| crystal | space group | system | theory | lattice thermal conductivity κL [W/mK] | κ_lat without phonon-isotope scattering [W/mK] | lattice thermal conductivity at a grain size of 100 nm [W/mK] | lattice thermal diffusivity αL [mm²/s] | constant-volume volumetric heat capacity ρc_v [MJ/(m³ K)] | heat-capacity-weighted relative anharmonic linewidth (% of phonon frequency) |
|---|---|---|---|---|---|---|---|---|---|
| NaNd3GeS7 | P63, No. 173 | 300 K | DFT (r2SCAN) | 2.2 | 2.2 | 1.5 | 1.3 | 1.70 | 1.7 |
| Nb2O5 | P21/m, No. 11 | 600 K | r²SCAN+rVV10 | 3.4 | 3.4 | 3.0 | 1.1 | 3.06 | 4.8 |